DFT results

SrPb4Bi5Cu5O10Se5 in P4/n was studied in r²SCAN+rVV10, where its density equals 8.72 g/cm³ and its cohesive energy equals 4.02 eV/atom.
trigonal Si3As in #164 was studied in r²SCAN+rVV10, where its density equals 3.07 g/cm³, its energy above competing phases equals 23 meV/atom and its cohesive energy equals 4.41 eV/atom.
tetragonal LaScGeTe in #131 was studied in r2SCAN, where its density equals 5.58 g/cm³, its energy above competing phases equals 150 meV/atom, its cohesive energy equals 4.76 eV/atom and its states at Fermi level equals 0.13 per eV per atom.
monoclinic TiNbTe4 in #12 was studied in r²SCAN+D4, where its density equals 6.52 g/cm³, its energy above competing phases equals 25 meV/atom and its states at Fermi level equals 0.57 per eV per atom.
rhombohedral Mo3NiGe4 in #146 was studied in PBEsol, where its density equals 9.08 g/cm³, its energy above competing phases equals 92 meV/atom and its states at Fermi level equals 0.53 per eV per atom.
Within r2SCAN, tetragonal Ag4TeSe5 in #87 is found to have a density of 7.24 g/cm³, an energy above competing phases of 16 meV/atom, a cohesive energy of 2.72 eV/atom and a states at Fermi level of 0.45 per eV per atom.
Within r²SCAN+U, Ba4Sr2Mg2MnZrMo2O18 in Immm is found to have a density of 5.92 g/cm³.
Mg19OsS20 in Pmmm was studied in r²SCAN+rVV10, where its density equals 3.11 g/cm³, its energy above competing phases equals 61 meV/atom and its cohesive energy equals 4.19 eV/atom.
Within r2SCAN, Zr3Sn2B4 in P-3m1 is found to have a density of 7.03 g/cm³, an energy above competing phases of 99 meV/atom, a cohesive energy of 6.13 eV/atom and a states at Fermi level of 0.19 per eV per atom.
monoclinic ScIrTe4 in #10 was studied in r²SCAN+D4, where its density equals 7.59 g/cm³, its energy above competing phases equals 165 meV/atom and its states at Fermi level equals 0.52 per eV per atom.
Ta4Se9 in R3m was studied in r²SCAN+D4, where its density equals 6.93 g/cm³.
Within r2SCAN, trigonal HfCd in #164 is found to have a density of 11.00 g/cm³, an energy above competing phases of 69 meV/atom, a cohesive energy of 3.74 eV/atom and a states at Fermi level of 0.54 per eV per atom.
monoclinic Be2GeSiAs4 in #7 was studied in r²SCAN+rVV10, where its density equals 4.53 g/cm³, its energy above competing phases equals 13 meV/atom and its cohesive energy equals 3.87 eV/atom.
Within r2SCAN, orthorhombic HfZrNi2 in #38 is found to have a density of 9.89 g/cm³, an energy above competing phases of 1 meV/atom, a cohesive energy of 5.82 eV/atom and a states at Fermi level of 0.50 per eV per atom.
Within PBEsol, orthorhombic WMo in #67 is found to have a density of 14.97 g/cm³, an energy above competing phases of 11 meV/atom and a states at Fermi level of 0.51 per eV per atom.
trigonal LiScTe2 in #164 was studied in r2SCAN, where its density equals 4.90 g/cm³, its energy above competing phases equals -45 meV/atom and its cohesive energy equals 3.93 eV/atom.
Within r²SCANh, MoSn15Ge8Si7As in P1 is found to have a density of 5.12 g/cm³ and an energy above competing phases of 230 meV/atom.
Within r2SCAN, hexagonal Hf2Ti in #187 is found to have a density of 10.92 g/cm³, an energy above competing phases of 35 meV/atom, a cohesive energy of 5.82 eV/atom and a states at Fermi level of 0.75 per eV per atom.
tetragonal CsAlSi in #129 was studied in r2SCAN, where its density equals 3.56 g/cm³, its energy above competing phases equals -5 meV/atom, its cohesive energy equals 3.10 eV/atom and its states at Fermi level equals 0.17 per eV per atom.
Within r2SCAN, trigonal Sr3Al3TaSi2O14 in #150 is found to have a density of 4.55 g/cm³, an energy above competing phases of -12 meV/atom and a cohesive energy of 6.49 eV/atom.
Within r2SCAN, monoclinic LiSr2Mg2AlN4 in #14 is found to have a density of 3.84 g/cm³, an energy above competing phases of 33 meV/atom and a cohesive energy of 4.10 eV/atom.
Within r2SCAN, B11 TiAu in P4/nmm is found to have a density of 12.08 g/cm³, a cohesive energy of 4.52 eV/atom and a states at Fermi level of 0.506 per eV per atom.
Within r2SCAN, cubic La3Sc2Al3O12 in #230 is found to have a density of 5.03 g/cm³, an energy above competing phases of 24 meV/atom and a cohesive energy of 6.89 eV/atom.
Within r²SCAN+rVV10, PbTi2O6 in C2/m is found to have a density of 6.16 g/cm³, an energy above competing phases of 20 meV/atom and a cohesive energy of 5.91 eV/atom.